Relaxed structures from a DFT study of Co at the coincidence interface of Ir(111) with β-Si3N4(0001)

They can include metastable forms and reference structures, such as a clean host or a free molecule. Learned potentials proposed many of the starting structures, and made any amorphous part.

A periodic cell (CoIr124N96Si72, net moment 2.1 μB), relaxed in r2SCAN with the first 67 atoms held:
293
Lattice="13.5935 0 0 -6.7967 11.7723 0 -0.6622 -0.2067 22.9038" pbc="T T T"
Ir -0.175 1.789 1.442
Ir 5.171 1.795 1.435
Ir 10.735 1.868 1.389
Ir 0.954 4.197 1.37
Ir -2.969 6.338 1.383
Ir -3.002 11.196 1.44
Ir -0.253 11.193 1.434
Ir 9.219 4.051 1.47
Ir 7.773 6.46 1.53
Ir -0.32 6.565 1.455
Ir 2.485 6.605 1.521
Ir 5.256 11.116 1.526
Ir -1.621 4.132 1.635
Ir 3.691 4.161 1.587
Ir 6.486 4.155 1.584
Ir -4.312 8.729 1.578
Ir 1.13 8.877 1.57
Ir 3.842 8.855 1.643
Ir -5.702 11.151 1.582
Ir 2.544 11.29 1.57
Ir 2.469 1.737 1.694
Ir 7.839 1.787 1.68
Ir 5.148 6.513 1.658
Ir 6.515 8.815 1.656
Ir -1.596 8.893 1.679
Si 2.797 -0.15 20.997
N 4.523 0.003 20.964
N 11.264 1.145 21
N 2.027 1.412 20.97
N 6.979 1.462 20.963
Si 5.244 1.575 20.997
N 0.154 5.288 21.009
N 8.917 5.367 21.014
N -2.249 8.92 20.965
N 1.953 9.21 21.017
N 6.962 9.413 21.047
Si -1.275 10.36 20.984
Si -1.239 2.528 21.108
Si 9.57 3.732 21.108
N 4.636 4.958 21.062
Si -1.589 5.54 21.111
Si 5.614 6.447 21.135
Si 2.742 7.613 21.112
Si 5.185 9.518 21.121
N -2.284 3.933 21.216
N 4.514 7.858 21.194
N 8.872 -0.081 22.366
Si 10.645 0.282 22.378
Si 7.887 1.444 22.43
Si 1.595 2.211 22.436
N 4.719 2.359 22.413
N 2.426 3.825 22.381
Si 4.23 4.003 22.446
Si 1.222 5.179 22.379
Si 8.481 6.345 22.387
N 6.786 6.453 22.375
N 2.162 6.594 22.355
N -4.546 8.063 22.375
Si -2.733 8.147 22.429
Si -5.604 9.538 22.435
Si 1.342 10.043 22.408
N -0.333 10.408 22.403
N 4.593 10.528 22.363
N -4.419 10.777 22.409
N -0.151 2.511 22.5
N 9.013 2.805 22.5
N -2.12 6.487 22.5
Ir 11.977 1.028 3.639
Ir 1.07 5.694 3.635
Ir 3.86 0.971 3.744
Ir 6.495 0.972 3.744
Ir 5.143 3.344 3.749
Ir 9.271 5.686 3.651
Ir -4.335 10.393 3.743
Ir 1.105 10.444 3.74
Ir -1.627 10.465 3.741
Ir 1.067 0.991 3.796
Ir 9.274 1.035 3.81
Ir -0.264 3.345 3.798
Ir 2.424 3.344 3.829
Ir 7.895 3.365 3.794
Ir 10.617 3.366 3.812
Ir -1.619 5.698 3.786
Ir 3.771 5.71 3.784
Ir 6.523 5.686 3.79
Ir -2.974 8.035 3.812
Ir -0.253 8.048 3.775
Ir 7.902 8.028 3.769
Ir 2.434 8.075 3.773
Ir 5.166 8.063 3.827
Ir 6.548 10.421 3.805
Ir 3.838 10.455 3.766
Ir 7.897 0.226 5.942
Ir -0.285 0.208 6.012
Ir 2.431 0.212 5.975
Ir 5.158 0.217 5.996
Ir 10.625 0.206 5.988
Ir -1.634 2.548 5.979
Ir 1.072 2.559 6.007
Ir 3.805 2.553 5.983
Ir 6.537 2.564 5.976
Ir 9.257 2.59 6.009
Ir -2.998 4.938 5.989
Ir -0.252 4.922 5.973
Ir 2.445 4.93 5.972
Ir 5.147 4.9 5.976
Ir 7.88 4.94 5.99
Ir -4.369 7.265 5.955
Ir -1.616 7.264 5.965
Ir 1.119 7.278 5.981
Ir 3.794 7.279 6.013
Ir 6.522 7.265 6.02
Ir -5.7 9.627 5.982
Ir -2.995 9.624 5.954
Ir -0.271 9.636 5.954
Ir 2.451 9.639 5.97
Ir 5.177 9.632 6.026
Ir -0.256 6.496 8.146
Ir -1.632 8.834 8.13
Ir 1.087 8.843 8.149
Ir -2.998 11.202 8.146
Ir 2.456 1.754 8.226
Ir 5.175 1.773 8.19
Ir 7.907 1.798 8.192
Ir 10.639 1.799 8.221
Ir 3.791 4.128 8.192
Ir 6.526 4.127 8.192
Ir -1.612 4.151 8.163
Ir 1.085 4.153 8.2
Ir 9.252 4.161 8.23
Ir -3.056 6.539 8.198
Ir 5.145 6.46 8.188
Ir -4.353 8.831 8.229
Ir 3.786 8.836 8.196
Ir 6.51 8.844 8.229
Ir -5.719 11.221 8.227
Ir 2.469 11.203 8.153
Ir -0.201 11.255 8.153
Ir -0.28 1.759 8.257
Ir 2.416 6.486 8.348
Ir 7.897 6.521 8.265
Ir 5.165 11.17 8.324
Ir -1.517 10.437 10.173
Ir 9.294 0.995 10.335
Ir 2.439 3.332 10.329
Ir -1.684 5.84 10.253
Ir -0.295 8.041 10.302
Ir 5.066 7.983 10.335
Ir -4.341 10.463 10.334
Co 3.925 0.888 10.351
Ir 6.718 0.973 10.44
Ir 5.162 3.222 10.416
Ir -0.236 3.263 10.412
Ir 7.931 3.358 10.418
Ir 10.673 3.426 10.424
Ir 6.523 5.68 10.386
Ir 1.148 10.389 10.369
Ir 11.887 0.942 10.478
Ir 1.169 1.038 10.492
Ir 3.809 5.538 10.487
Ir 9.208 5.806 10.505
Ir 7.833 8.111 10.501
Ir 6.574 10.427 10.503
Ir 0.955 5.631 10.559
Ir -2.936 8.223 10.585
Ir 2.308 7.996 10.668
Ir 3.783 10.345 10.668
N 2.167 9.656 11.969
Si 5.181 1.818 12.401
N 7.021 9.305 12.352
Si 5.253 9.519 12.439
Si -1.413 10.396 12.444
Si -4.153 11.567 12.422
N 4.372 0.184 12.456
N 11.583 1.092 12.506
N 1.783 1.282 12.465
N 6.831 1.349 12.495
Si -1.167 2.576 12.494
Si 9.389 3.763 12.458
N -2.386 3.87 12.509
N 0.161 5.418 12.519
N 8.994 5.416 12.525
Si -1.562 5.524 12.499
Si 5.799 6.308 12.474
Si 3.237 6.896 12.508
N 4.789 7.818 12.47
N -2.315 8.907 12.488
N 4.27 5.399 12.648
Si 1.558 10.221 13.648
N 9.086 0.048 13.684
Si 10.87 0.213 13.78
Si 7.967 1.42 13.776
Si 1.488 2.305 13.811
N 2.217 3.918 13.771
N -4.556 7.873 13.826
Si -2.805 8.021 13.847
Si -5.568 9.3 13.803
N -0.23 10.333 13.751
N -0.219 2.603 13.942
N 4.721 2.625 13.875
N 8.959 2.874 13.878
Si 3.929 4.181 13.883
Si 1.168 5.339 13.871
Si 8.4 6.256 13.878
N -2.085 6.413 13.905
N 2.249 6.747 13.909
N 4.768 10.357 13.876
N -4.558 10.708 13.883
N 6.648 6.326 13.953
N 2.017 9.316 15.144
N 4.529 0.017 15.218
Si -1.22 10.336 15.239
N 11.332 1.049 15.272
N 2.016 1.45 15.269
N 7.003 1.446 15.261
Si 5.242 1.659 15.261
Si -1.247 2.505 15.325
Si 9.531 3.741 15.304
N -2.299 3.927 15.293
N 4.502 4.999 15.332
N 0.192 5.391 15.324
N 8.847 5.368 15.327
Si -1.575 5.55 15.329
Si 5.569 6.41 15.333
Si 2.744 7.692 15.268
N 4.522 7.852 15.25
N -2.256 8.891 15.282
N 7.012 9.294 15.263
Si 5.255 9.474 15.296
Si -4.044 11.604 15.276
Si 1.541 10.161 16.639
N 9.053 0.007 16.668
Si 10.819 0.191 16.7
Si 8.002 1.441 16.692
Si 1.528 2.32 16.708
N 4.758 2.511 16.716
N 9.033 2.887 16.745
N 2.249 3.947 16.725
Si 1.206 5.39 16.734
Si 8.332 6.235 16.743
N 2.226 6.852 16.723
N -4.544 7.859 16.729
Si -2.777 8.045 16.718
Si -5.59 9.293 16.71
N -0.226 10.319 16.673
N 4.754 10.342 16.73
N -4.56 10.744 16.711
N -0.243 2.485 16.757
Si 4.015 4.126 16.751
N -2.052 6.423 16.762
N 6.559 6.407 16.767
N 4.522 0.007 18.116
N 11.326 1.044 18.148
N 2.012 1.448 18.145
N 7.015 1.458 18.136
Si 5.241 1.63 18.142
N -2.26 8.894 18.147
N 2.019 9.296 18.11
Si -1.226 10.344 18.12
Si -4.045 11.596 18.143
Si -1.239 2.493 18.194
Si 9.546 3.746 18.19
N -2.281 3.93 18.215
N 4.533 4.98 18.19
N 0.21 5.397 18.17
N 8.807 5.359 18.177
Si -1.559 5.553 18.199
Si 5.564 6.43 18.207
Si 2.752 7.677 18.171
N 4.516 7.86 18.196
N 7.003 9.317 18.158
Si 5.233 9.482 18.183
N 9.053 0.001 19.613
Si 10.818 0.195 19.584
Si 8.014 1.447 19.571
Si 1.522 2.319 19.581
N -0.25 2.482 19.638
N 4.75 2.496 19.58
N 9.042 2.897 19.635
N 2.256 3.944 19.644
Si 4.038 4.119 19.624
Si 1.204 5.379 19.599
Si 8.322 6.231 19.605
N -2.046 6.416 19.64
N 6.563 6.432 19.636
N 2.251 6.809 19.607
N -4.557 7.86 19.637
Si -2.783 8.034 19.578
Si -5.604 9.313 19.604
Si 1.525 10.143 19.566
N -0.234 10.332 19.557
N 4.73 10.346 19.615
N -4.552 10.739 19.577

A periodic cell (CoIr124N96Si72, net moment 2.4 μB), relaxed in r2SCAN with the first 67 atoms held:
293
Lattice="13.5935 0 0 -6.7967 11.7723 0 -0.6622 -0.2067 22.9038" pbc="T T T"
Ir -0.175 1.789 1.442
Ir 5.171 1.795 1.435
Ir 10.735 1.868 1.389
Ir 0.954 4.197 1.37
Ir -2.969 6.338 1.383
Ir -3.002 11.196 1.44
Ir -0.253 11.193 1.434
Ir 9.219 4.051 1.47
Ir 7.773 6.46 1.53
Ir -0.32 6.565 1.455
Ir 2.485 6.605 1.521
Ir 5.256 11.116 1.526
Ir -1.621 4.132 1.635
Ir 3.691 4.161 1.587
Ir 6.486 4.155 1.584
Ir -4.312 8.729 1.578
Ir 1.13 8.877 1.57
Ir 3.842 8.855 1.643
Ir -5.702 11.151 1.582
Ir 2.544 11.29 1.57
Ir 2.469 1.737 1.694
Ir 7.839 1.787 1.68
Ir 5.148 6.513 1.658
Ir 6.515 8.815 1.656
Ir -1.596 8.893 1.679
Si 2.797 -0.15 20.997
N 4.523 0.003 20.964
N 11.264 1.145 21
N 2.027 1.412 20.97
N 6.979 1.462 20.963
Si 5.244 1.575 20.997
N 0.154 5.288 21.009
N 8.917 5.367 21.014
N -2.249 8.92 20.965
N 1.953 9.21 21.017
N 6.962 9.413 21.047
Si -1.275 10.36 20.984
Si -1.239 2.528 21.108
Si 9.57 3.732 21.108
N 4.636 4.958 21.062
Si -1.589 5.54 21.111
Si 5.614 6.447 21.135
Si 2.742 7.613 21.112
Si 5.185 9.518 21.121
N -2.284 3.933 21.216
N 4.514 7.858 21.194
N 8.872 -0.081 22.366
Si 10.645 0.282 22.378
Si 7.887 1.444 22.43
Si 1.595 2.211 22.436
N 4.719 2.359 22.413
N 2.426 3.825 22.381
Si 4.23 4.003 22.446
Si 1.222 5.179 22.379
Si 8.481 6.345 22.387
N 6.786 6.453 22.375
N 2.162 6.594 22.355
N -4.546 8.063 22.375
Si -2.733 8.147 22.429
Si -5.604 9.538 22.435
Si 1.342 10.043 22.408
N -0.333 10.408 22.403
N 4.593 10.528 22.363
N -4.419 10.777 22.409
N -0.151 2.511 22.5
N 9.013 2.805 22.5
N -2.12 6.487 22.5
Ir 11.98 1.027 3.637
Ir 1.072 5.693 3.632
Ir 9.274 5.687 3.649
Ir 3.863 0.973 3.742
Ir 6.496 0.972 3.744
Ir 5.146 3.345 3.749
Ir 1.106 10.445 3.737
Ir -1.624 10.466 3.74
Ir 1.069 0.992 3.799
Ir 9.277 1.036 3.809
Ir -0.263 3.349 3.798
Ir 2.428 3.343 3.831
Ir 7.902 3.368 3.79
Ir 10.619 3.365 3.81
Ir -1.615 5.701 3.785
Ir 3.773 5.711 3.783
Ir 6.528 5.686 3.79
Ir -2.97 8.032 3.809
Ir -0.251 8.049 3.777
Ir 7.905 8.028 3.771
Ir 2.436 8.075 3.77
Ir 5.169 8.062 3.825
Ir -4.331 10.392 3.752
Ir 6.549 10.422 3.803
Ir 3.837 10.451 3.771
Ir 7.904 0.226 5.939
Ir -0.28 0.207 6.018
Ir 2.434 0.215 5.973
Ir 5.165 0.217 5.991
Ir 10.63 0.207 5.99
Ir -1.629 2.545 5.978
Ir 1.079 2.557 6.012
Ir 3.81 2.558 5.981
Ir 6.544 2.567 5.972
Ir 9.263 2.59 6.01
Ir -2.99 4.938 5.987
Ir -0.246 4.915 5.966
Ir 2.448 4.933 5.971
Ir 5.152 4.904 5.973
Ir 7.885 4.94 5.99
Ir -4.361 7.267 5.956
Ir -1.606 7.262 5.966
Ir 1.121 7.277 5.983
Ir 3.797 7.282 6.012
Ir 6.526 7.268 6.019
Ir -5.698 9.627 5.983
Ir -2.995 9.629 5.951
Ir -0.265 9.629 5.96
Ir 2.461 9.645 5.958
Ir 5.182 9.632 6.027
Ir -1.625 8.819 8.138
Ir 1.084 8.843 8.148
Ir -2.986 11.177 8.13
Ir -0.193 11.247 8.143
Ir 2.47 1.756 8.232
Ir 5.188 1.784 8.178
Ir 7.912 1.796 8.19
Ir 10.645 1.797 8.223
Ir 3.795 4.139 8.181
Ir 6.536 4.135 8.184
Ir -1.607 4.155 8.161
Ir 1.09 4.152 8.202
Ir 9.262 4.165 8.227
Ir -3.045 6.546 8.205
Ir -0.248 6.502 8.158
Ir 5.149 6.465 8.186
Ir -4.351 8.831 8.236
Ir 3.785 8.837 8.196
Ir 6.516 8.847 8.229
Ir -5.715 11.219 8.222
Ir 2.472 11.199 8.155
Ir -0.275 1.762 8.257
Ir 2.408 6.491 8.35
Ir 7.902 6.522 8.263
Ir 5.168 11.169 8.325
Ir -1.669 5.838 10.243
Ir -1.491 10.415 10.167
Ir 9.291 0.998 10.33
Ir 2.447 3.341 10.334
Co -0.285 8.036 10.272
Ir 5.074 7.991 10.334
Ir -4.335 10.457 10.343
Ir 3.925 0.909 10.397
Ir 6.712 0.975 10.44
Ir -0.238 3.268 10.416
Ir 5.211 3.285 10.408
Ir 7.94 3.36 10.419
Ir 10.68 3.427 10.418
Ir 6.529 5.682 10.389
Ir 1.139 10.369 10.351
Ir 11.896 0.936 10.485
Ir 1.168 1.052 10.502
Ir 3.806 5.555 10.479
Ir 9.217 5.814 10.506
Ir 7.829 8.111 10.501
Ir 6.576 10.425 10.504
Ir 0.962 5.641 10.554
Ir -2.911 8.189 10.554
Ir 2.286 7.989 10.658
Ir 3.78 10.348 10.66
N 2.146 9.642 11.96
Si 5.174 1.825 12.413
N 7.011 9.305 12.359
Si 5.242 9.521 12.44
Si -1.427 10.368 12.432
N 4.33 0.189 12.489
N 11.575 1.091 12.509
N 1.7 1.234 12.5
N 6.811 1.336 12.502
Si -1.176 2.576 12.498
Si 9.381 3.759 12.454
N -2.393 3.871 12.505
N 0.159 5.422 12.512
N 8.989 5.414 12.523
Si -1.565 5.529 12.492
Si 5.786 6.308 12.472
Si 3.221 6.899 12.502
N 4.777 7.82 12.467
N -2.324 8.883 12.476
Si -4.2 11.547 12.454
N 4.256 5.402 12.647
Si 1.544 10.215 13.64
N 9.074 0.043 13.679
N -0.245 10.321 13.745
Si 10.858 0.211 13.781
Si 7.956 1.416 13.774
Si 1.466 2.295 13.82
N 2.205 3.909 13.765
N -4.569 7.862 13.828
Si -2.817 8.014 13.842
Si -5.584 9.284 13.813
N 4.712 2.632 13.877
N 8.95 2.87 13.876
Si 3.915 4.185 13.884
Si 1.158 5.335 13.869
Si 8.388 6.248 13.876
N -2.092 6.408 13.903
N 2.239 6.742 13.909
N 4.757 10.356 13.879
N -4.568 10.683 13.908
N -0.236 2.615 13.95
N 6.636 6.322 13.951
N 2.007 9.313 15.139
N 4.52 0.015 15.21
N 4.511 7.85 15.25
Si -1.23 10.329 15.233
N 11.321 1.048 15.273
N 2.004 1.444 15.275
N 6.994 1.444 15.262
Si 5.234 1.658 15.262
Si -1.261 2.506 15.331
Si 9.52 3.738 15.303
N -2.312 3.926 15.297
N 4.49 5 15.332
N 0.184 5.387 15.323
N 8.834 5.363 15.326
Si -1.584 5.547 15.327
Si 5.559 6.408 15.332
Si 2.734 7.689 15.266
N -2.267 8.887 15.278
N 6.999 9.284 15.271
Si 5.243 9.471 15.298
Si -4.053 11.598 15.286
Si 1.533 10.158 16.636
N 9.045 0.005 16.667
Si 10.81 0.19 16.701
Si 7.995 1.439 16.692
Si 1.519 2.318 16.712
N 4.751 2.51 16.716
N 9.025 2.884 16.746
N 2.24 3.945 16.725
Si 1.198 5.389 16.732
Si 8.324 6.232 16.742
N 2.218 6.85 16.722
N -4.551 7.856 16.729
Si -2.784 8.042 16.716
Si -5.598 9.288 16.715
N -0.234 10.316 16.669
N 4.746 10.34 16.732
N -4.567 10.739 16.72
N -0.252 2.483 16.76
Si 4.006 4.125 16.752
N -2.059 6.42 16.761
N 6.551 6.405 16.766
N 4.517 0.006 18.114
N 11.32 1.043 18.148
N 2.007 1.446 18.147
N 7.01 1.456 18.137
Si 5.237 1.629 18.142
N -2.265 8.892 18.145
N 2.013 9.294 18.107
Si -1.231 10.342 18.118
Si -4.05 11.594 18.147
Si -1.244 2.492 18.196
Si 9.541 3.744 18.189
N -2.286 3.929 18.216
N 4.528 4.979 18.19
N 0.205 5.395 18.171
N 8.801 5.358 18.176
Si -1.564 5.552 18.199
Si 5.559 6.428 18.207
Si 2.746 7.676 18.17
N 4.511 7.858 18.196
N 6.998 9.315 18.162
Si 5.227 9.48 18.184
N 9.05 0 19.613
Si 10.815 0.194 19.585
Si 8.011 1.446 19.57
Si 1.52 2.319 19.582
N -0.253 2.481 19.638
N 4.747 2.496 19.581
N 9.04 2.896 19.635
N 2.253 3.944 19.644
Si 4.036 4.118 19.625
Si 1.201 5.379 19.598
Si 8.32 6.23 19.605
N -2.048 6.415 19.64
N 6.56 6.431 19.635
N 2.248 6.809 19.607
N -4.559 7.859 19.637
Si -2.785 8.034 19.578
Si -5.606 9.312 19.605
Si 1.522 10.142 19.565
N -0.237 10.331 19.555
N 4.727 10.345 19.616
N -4.554 10.737 19.58

A periodic cell (CoIr124N96Si72, net moment 2.2 μB), relaxed in r2SCAN with the first 67 atoms held:
293
Lattice="13.5935 0 0 -6.7967 11.7723 0 -0.6622 -0.2067 22.9038" pbc="T T T"
Ir -0.175 1.789 1.442
Ir 5.171 1.795 1.435
Ir 10.735 1.868 1.389
Ir 0.954 4.197 1.37
Ir -2.969 6.338 1.383
Ir -3.002 11.196 1.44
Ir -0.253 11.193 1.434
Ir 9.219 4.051 1.47
Ir 7.773 6.46 1.53
Ir -0.32 6.565 1.455
Ir 2.485 6.605 1.521
Ir 5.256 11.116 1.526
Ir -1.621 4.132 1.635
Ir 3.691 4.161 1.587
Ir 6.486 4.155 1.584
Ir -4.312 8.729 1.578
Ir 1.13 8.877 1.57
Ir 3.842 8.855 1.643
Ir -5.702 11.151 1.582
Ir 2.544 11.29 1.57
Ir 2.469 1.737 1.694
Ir 7.839 1.787 1.68
Ir 5.148 6.513 1.658
Ir 6.515 8.815 1.656
Ir -1.596 8.893 1.679
Si 2.797 -0.15 20.997
N 4.523 0.003 20.964
N 11.264 1.145 21
N 2.027 1.412 20.97
N 6.979 1.462 20.963
Si 5.244 1.575 20.997
N 0.154 5.288 21.009
N 8.917 5.367 21.014
N -2.249 8.92 20.965
N 1.953 9.21 21.017
N 6.962 9.413 21.047
Si -1.275 10.36 20.984
Si -1.239 2.528 21.108
Si 9.57 3.732 21.108
N 4.636 4.958 21.062
Si -1.589 5.54 21.111
Si 5.614 6.447 21.135
Si 2.742 7.613 21.112
Si 5.185 9.518 21.121
N -2.284 3.933 21.216
N 4.514 7.858 21.194
N 8.872 -0.081 22.366
Si 10.645 0.282 22.378
Si 7.887 1.444 22.43
Si 1.595 2.211 22.436
N 4.719 2.359 22.413
N 2.426 3.825 22.381
Si 4.23 4.003 22.446
Si 1.222 5.179 22.379
Si 8.481 6.345 22.387
N 6.786 6.453 22.375
N 2.162 6.594 22.355
N -4.546 8.063 22.375
Si -2.733 8.147 22.429
Si -5.604 9.538 22.435
Si 1.342 10.043 22.408
N -0.333 10.408 22.403
N 4.593 10.528 22.363
N -4.419 10.777 22.409
N -0.151 2.511 22.5
N 9.013 2.805 22.5
N -2.12 6.487 22.5
Ir 11.98 1.026 3.639
Ir 1.072 5.693 3.635
Ir 9.274 5.686 3.649
Ir 3.86 0.973 3.747
Ir 6.495 0.97 3.747
Ir -4.331 10.394 3.745
Ir 1.103 10.447 3.74
Ir -1.623 10.466 3.744
Ir 1.071 0.991 3.799
Ir 9.273 1.032 3.815
Ir -0.26 3.344 3.79
Ir 2.428 3.341 3.832
Ir 5.147 3.343 3.751
Ir 7.901 3.366 3.79
Ir 10.619 3.363 3.811
Ir -1.615 5.697 3.786
Ir 3.774 5.71 3.783
Ir 6.527 5.685 3.79
Ir -2.97 8.033 3.81
Ir -0.249 8.048 3.775
Ir 7.905 8.028 3.77
Ir 2.435 8.079 3.773
Ir 5.168 8.063 3.827
Ir 6.55 10.422 3.804
Ir 3.837 10.454 3.767
Ir -0.281 0.207 6.012
Ir 2.44 0.212 5.978
Ir 5.183 0.204 6.019
Ir 7.897 0.222 5.959
Ir 10.626 0.206 5.99
Ir -1.628 2.547 5.979
Ir 1.082 2.555 6.01
Ir 3.813 2.552 5.983
Ir 6.543 2.556 5.981
Ir 9.261 2.586 6.011
Ir -2.991 4.936 5.983
Ir -0.247 4.919 5.971
Ir 2.449 4.931 5.968
Ir 5.152 4.899 5.974
Ir 7.883 4.937 5.991
Ir -4.362 7.267 5.955
Ir -1.606 7.263 5.961
Ir 1.122 7.278 5.979
Ir 3.797 7.282 6.012
Ir 6.527 7.266 6.018
Ir -5.696 9.627 5.979
Ir -2.987 9.627 5.958
Ir -0.268 9.642 5.974
Ir 2.446 9.642 5.975
Ir 5.178 9.632 6.026
Ir -0.246 6.491 8.141
Ir -1.632 8.825 8.124
Ir 1.081 8.861 8.143
Ir -2.98 11.174 8.132
Co -0.184 11.27 8.103
Ir 2.477 1.75 8.232
Ir 5.2 1.767 8.184
Ir 7.903 1.776 8.195
Ir 10.642 1.796 8.219
Ir -1.606 4.149 8.158
Ir 1.094 4.146 8.198
Ir 3.794 4.138 8.181
Ir 6.538 4.127 8.185
Ir 9.265 4.166 8.222
Ir -3.055 6.527 8.198
Ir 5.152 6.461 8.187
Ir -4.354 8.827 8.229
Ir 3.785 8.838 8.197
Ir 6.513 8.842 8.229
Ir -5.726 11.219 8.221
Ir 2.456 11.201 8.156
Ir -0.274 1.762 8.254
Ir 2.421 6.484 8.342
Ir 7.898 6.519 8.262
Ir 5.177 11.17 8.322
Ir -1.417 10.453 10.117
Ir -1.671 5.837 10.248
Ir 9.29 0.999 10.326
Ir 2.454 3.336 10.333
Ir -0.287 8.042 10.288
Ir 5.074 7.989 10.333
Ir -4.356 10.453 10.344
Ir 3.935 0.898 10.385
Ir 6.712 0.976 10.438
Ir -0.235 3.268 10.413
Ir 5.21 3.284 10.411
Ir 7.95 3.368 10.412
Ir 10.681 3.427 10.416
Ir 6.53 5.683 10.388
Ir 1.157 10.399 10.357
Ir 11.898 0.939 10.482
Ir 1.171 1.053 10.496
Ir 3.815 5.55 10.483
Ir 9.215 5.813 10.51
Ir 7.844 8.112 10.49
Ir -2.932 8.223 10.544
Ir 6.581 10.425 10.511
Ir 0.968 5.629 10.56
Ir 2.314 8.003 10.655
Ir 3.793 10.355 10.657
N 2.168 9.666 11.945
Si 5.175 1.832 12.408
N 7.012 9.311 12.362
Si 5.247 9.523 12.441
Si -1.426 10.382 12.4
Si -4.2 11.552 12.449
N 4.331 0.193 12.471
N 11.578 1.093 12.507
N 1.707 1.242 12.496
N 6.815 1.338 12.495
Si -1.173 2.577 12.495
Si 9.382 3.761 12.453
N -2.393 3.869 12.504
N 0.157 5.417 12.515
N 8.993 5.417 12.526
Si -1.566 5.521 12.494
Si 5.792 6.31 12.472
Si 3.229 6.898 12.501
N 4.782 7.821 12.468
N -2.332 8.9 12.461
N 4.263 5.403 12.648
Si 1.543 10.225 13.637
N 9.075 0.049 13.678
N -0.247 10.328 13.727
Si 10.861 0.214 13.78
Si 7.958 1.422 13.772
Si 1.469 2.299 13.819
N 2.208 3.912 13.766
N -4.564 7.868 13.823
Si -2.812 8.022 13.833
Si -5.581 9.289 13.812
N -0.233 2.617 13.949
N 4.714 2.633 13.876
N 8.95 2.875 13.875
Si 3.918 4.187 13.884
Si 1.16 5.337 13.868
Si 8.393 6.253 13.877
N -2.089 6.414 13.898
N 2.241 6.746 13.903
N 4.756 10.358 13.878
N -4.566 10.69 13.905
N 6.64 6.327 13.952
N 2.005 9.317 15.132
N 4.522 0.019 15.204
N 4.512 7.853 15.249
Si -1.228 10.334 15.222
N 11.322 1.052 15.273
N 2.006 1.448 15.274
N 6.995 1.447 15.259
Si 5.234 1.66 15.261
Si -1.259 2.509 15.329
Si 9.521 3.742 15.303
N -2.31 3.93 15.294
N 4.492 5.002 15.332
N 0.186 5.391 15.321
N 8.838 5.367 15.327
Si -1.582 5.552 15.325
Si 5.561 6.412 15.332
Si 2.734 7.693 15.262
N -2.263 8.891 15.271
N 7.001 9.288 15.27
Si 5.245 9.474 15.297
Si -4.051 11.602 15.284
Si 1.533 10.161 16.632
N 9.046 0.008 16.665
Si 10.812 0.192 16.7
Si 7.996 1.441 16.69
Si 1.52 2.32 16.712
N 4.752 2.512 16.715
N 9.026 2.887 16.744
N 2.242 3.948 16.724
Si 1.2 5.392 16.731
Si 8.326 6.236 16.742
N 2.219 6.853 16.719
N -4.549 7.859 16.727
Si -2.782 8.046 16.711
Si -5.596 9.291 16.714
N -0.234 10.32 16.661
N 4.747 10.342 16.731
N -4.565 10.742 16.718
N -0.251 2.486 16.759
Si 4.008 4.127 16.751
N -2.057 6.424 16.759
N 6.553 6.408 16.766
N 4.518 0.008 18.112
N 11.321 1.045 18.148
N 2.008 1.448 18.147
N 7.011 1.458 18.136
Si 5.237 1.631 18.142
N -2.264 8.894 18.142
N 2.013 9.296 18.104
Si -1.23 10.344 18.114
Si -4.049 11.596 18.146
Si -1.244 2.494 18.195
Si 9.542 3.746 18.188
N -2.286 3.931 18.215
N 4.529 4.98 18.19
N 0.206 5.398 18.169
N 8.802 5.36 18.176
Si -1.563 5.555 18.197
Si 5.56 6.43 18.207
Si 2.747 7.678 18.168
N 4.512 7.86 18.195
N 6.999 9.317 18.161
Si 5.228 9.482 18.184
N 9.051 0.001 19.611
Si 10.815 0.195 19.585
Si 8.012 1.447 19.57
Si 1.52 2.32 19.582
N -0.253 2.482 19.638
N 4.748 2.496 19.58
N 9.04 2.897 19.634
N 2.254 3.945 19.644
Si 4.036 4.119 19.624
Si 1.201 5.38 19.598
Si 8.321 6.231 19.605
N -2.047 6.416 19.639
N 6.561 6.432 19.635
N 2.249 6.81 19.605
N -4.558 7.861 19.635
Si -2.784 8.035 19.576
Si -5.606 9.313 19.605
Si 1.522 10.143 19.564
N -0.237 10.332 19.552
N 4.728 10.346 19.616
N -4.553 10.738 19.579
